crystal, case, theory, result
4H-SiC, "Mg_Si-F_i pair, 4H polytype, charge 0, spin 1/2, on the quasi-cubic site of Si, about Cs symmetry, nucleus: C with 4 Si at 1.87 to 1.90 Å, 2.8 Å from the atom with the most spin, mean of 2 alike", PBEsol on HSE06 geometries, "A_iso(¹³C) 8.87 MHz; dipolar part of the ¹³C hyperfine interaction, (A∥ − A_iso)/2 5.89 MHz; net unpaired spin inside the atomic Voronoi polyhedron 0.053 electrons"
diamond (C), "Cd_C, charge -1, spin 1/2, about C3v symmetry, nucleus: C with 4 C at 1.52 to 1.54 Å, 3.67 Å from the atom with the most spin, mean of 3 alike", DFT-HSE06, "A_iso(¹³C) 6.65 MHz; dipolar part of the ¹³C hyperfine interaction, (A∥ − A_iso)/2 1.29 MHz; net unpaired spin inside the atomic Voronoi polyhedron 0.008 electrons; l = 0 projected spin population in the atom's PAW sphere 0.001 electrons; l = 1 component of the spin population in the atom's PAW sphere 0.005 electrons"